rhombohedral In3AlO6 (R-3), ordering with R3 symmetry, 12% of pairs unlike by revTPSS (remark: doubtful: it includes the strain energy of another functional's geometry) => ΔE relative to the R3 ordered structure (50% unlike pairs) 26.24 meV per atom
Ga3ScO6 (R-3) by r²SCAN+rVV10 (remark: doubtful: it includes the strain energy of another functional's geometry) => ΔE relative to the R3 ordered structure (50% unlike pairs) -1.842 meV per atom